Simulation summary

HSE06 predicts that In5GaN4Sb2 (Pmm2) has a theoretical bandgap energy of 0.00 eV.